DFT-PBEsol run on AlB2-type HfB2 in P6/mmm finished: electronic DOS in a window of about ±0.4 eV centered on the Fermi energy = 0.088 states/eV per atom, Drude plasma energy ħω_p averaged over directions = 4.744 eV, bare in-plane plasma frequency ωp,ab = 4.820 eV, ωp ∥ c = 4.588 eV, bulk resistivity × MFP, directional mean = 21.57 10⁻¹⁶ Ω m², in-plane ρ0 × λ (⊥ c) = 20.92 10⁻¹⁶ Ω m²
PW91 run on Fe in Cmcm, Co_Fe center, biaxial ε∥ = +1.5% on (10-10), 12.5% Co (remark: doubtful) finished: electronic DOS in a window of about ±0.4 eV centered on the Fermi energy = 1.520 states/eV per atom
vdW-DF2 run on NbMoV8Si6 in I-42m finished: electronic DOS in a window of about ±0.4 eV centered on the Fermi energy = 0.819 states/eV per atom, mixing enthalpy with respect to I4/mcm NbV4Si3 and I4/mcm MoV4Si3 = -4.862 meV/atom
DFT-PBE run on Pt3NiSi4 in Pm, neutral Ni_i center, 32-atom simulation cell finished: electronic DOS in a window of about ±0.4 eV centered on the Fermi energy = 0.269 states/eV per atom